| crystal | system | functional | remark | result |
|---|---|---|---|---|
| amorphous HfO₂ surface with an OH density of 6.7 nm⁻² | reaction OH* + BuPO3H2 → O2P(OH)Bu* + H2O (BuPO3H2 = butylphosphonic acid), supercell area of 1.19 nm² | HSE06-D3(BJ)//r²SCAN+rVV10 | not checked against measurements; one patch of a glass that a learned potential made | reaction energy before product desorption, relative to the separated reactants -2.23 eV; overall reaction energy, separated reactants to separated products -1.78 eV; desorption energy of the gaseous by-product 0.45 eV |
| the reaction H2* → 2 H* on Ru(0001) precovered with 1.3 PhEt per nm² | 1.59 nm² cell, PhEt: ethylbenzene | rev-vdW-DF2 | not checked against measurements | reaction energy with each species adsorbed separately -0.69 eV |
| the reaction CO* → C* + O* on Si-terminated NbSi2(10-12) | - | r²SCAN+rVV10//rev-vdW-DF2 | not checked against measurements; the surface itself rearranges | reaction energy with each species adsorbed separately -1.07 eV |
| H₂O_ads + O_ads → 2 OH_ads over CoSi₂(111) with Si termination | - | optB88-vdW//rev-vdW-DF2 | not checked against measurements | reaction energy with each species adsorbed separately -0.96 eV |
| the reaction BF* → B* + F* on Mo(110) | - | rev-vdW-DF2 | not checked against measurements | reaction energy with each species adsorbed separately 0.37 eV |
| decomposition of chemisorbed or physisorbed C₂H₂ to surface-bound CHC and H on Si/Ti-terminated Ti₅Si₃(0001) | - | rev-vdW-DF2 | not checked against measurements; the program warned about an electronic state | reaction energy with each species adsorbed separately -0.62 eV |
| surface reaction Ti(cyclo[CCHCHCHCHCH])(ads) → Ti(ads) + cyclo[CCHCHCHCHCH](ads) on Al₃Ti(110) (Al termination) | - | optB88-vdW//rev-vdW-DF2 | this method puts whole depositions too far uphill | reaction energy with each species adsorbed separately 1.47 eV |
| dissociation of adsorbed IrH into Ir and H adatoms on Si-terminated IrSi(011) (lattice constants b < a < c) | - | RPBE//rev-vdW-DF2 | this method puts whole depositions too far uphill | reaction energy with each species adsorbed separately 0.25 eV |